BiPd9Hf2 (space group P4/mmm, tetragonal), neutral Hf-on-Pd antisite defect (site 2 of 4), 24-atom supercell by r2SCAN => DOS within ~0.4 eV of EF 0.598 states/eV per atom
Al8Mo3 (space group C2/m, monoclinic), Si incorporated on the Al sublattice (site 2 of 4), 1 out of 24 by HSE06 => DOS within ~0.4 eV of EF 0.129 states/eV per atom
U2OsAl3 (space group P63/mmc) by LDA (VWN) => DOS within ~0.4 eV of EF 1.797 states/eV per atom, spin polarization near the Fermi level 33.03 %, largest single-site spin moment (m_max) 1.635 μ_B
ZnCu14Mn (space group Amm2, orthorhombic), neutral Cu vacancy (site 6 of 7), 48-atom supercell by r2SCAN+rVV10 => DOS within ~0.4 eV of EF 0.337 states/eV per atom, spin polarization near the Fermi level -14.19 %, net μ_spin per cell 12.72 μ_B, largest single-site spin moment (m_max) 3.974 μ_B
Ga4Ir2Sc (space group R-3m, rhombohedral), neutral Ir-on-Ga antisite defect (10-fold site), 49-atom supercell by LDA => DOS within ~0.4 eV of EF 0.447 states/eV per atom
ZnPtRhHf (space group I-4m2, tetragonal), neutral Pt-on-Zn antisite defect, 32-atom supercell by MS-B86bl => DOS within ~0.4 eV of EF 0.304 states/eV per atom
Ag4Cu3 (space group R-3m) by LDA => DOS within ~0.4 eV of EF 0.272 states/eV per atom
GaNiPtRh (space group F-43m, cubic), Mn incorporated on the Pt sublattice, 1 out of 8 by r2SCAN => DOS within ~0.4 eV of EF 0.629 states/eV per atom, spin polarization near the Fermi level -57.06 %, net μ_spin per cell 12.6 μ_B, largest single-site spin moment (m_max) 3.732 μ_B
Fe5Cr4 (space group I4/mmm, tetragonal), vanadium incorporated on the Cr sublattice, 1 out of 12 by PBEsol => DOS within ~0.4 eV of EF 1.005 states/eV per atom, spin polarization near the Fermi level 13.34 %, largest single-site spin moment (m_max) 2.090 μ_B
Sc6AgTe2 (space group P-62m), neutral Ag-on-Te antisite, 27-atom cell by r2SCAN+SOC => DOS within ~0.4 eV of EF 1.126 states/eV per atom
Al8Cu4Ca (space group C2/m, monoclinic) by PBEsol => DOS within ~0.4 eV of EF 0.241 states/eV per atom
La8SiBi5 (space group I-4, tetragonal), neutral O interstitial defect, 28-atom supercell by HSE06 => DOS within ~0.4 eV of EF 0.670 states/eV per atom
Rh5NiIn6 (space group P2/m), neutral In vacancy (next to 6 In, 1 Ni and 7 Rh), 24-atom cell by HSE06 => DOS within ~0.4 eV of EF 0.293 states/eV per atom
SnZn2Rh4Si (space group P4/mmm, tetragonal) by rev-vdW-DF2 => DOS within ~0.4 eV of EF 0.329 states/eV per atom
Ni6Sb (space group P4/mmm, tetragonal), neutral Ni vacancy (site 2 of 3), 28-atom supercell by PBEsol => DOS within ~0.4 eV of EF 1.326 states/eV per atom, spin polarization near the Fermi level -31.64 %, net μ_spin per cell 7.362 μ_B, largest single-site spin moment (m_max) 0.639 μ_B
Ti4ZnN2 (space group Cmcm) by SCAN+rVV10 => DOS within ~0.4 eV of EF 0.432 states/eV per atom